First-principles data

| Crystal | Symmetry | System | Theory | Result |
|---|---|---|---|---|
| AgGaSSe | I2_12_12_1 | - | r²SCAN+SOC | E_form -0.59 eV/atom |
| AlCaF6In | P312 | - | DFT-HSE06 | E_form -3.37 eV/atom |
| Zn5S3SeTe | R3m | +3% biaxial strain in the (10-10) plane, other dimensions held | DFT-HSE06 | theoretical minimum vertical band gap 0.834 eV; E_strained − E_unstrained 18.05 meV atom⁻¹; average in-plane stress (tensile positive) 4.048 GPa |
| C2HfNb | R3m | - | DFT-r2SCAN | minimum optical phonon frequency ω_min at the Γ point (imaginary modes negative) 135.2 cm⁻¹ |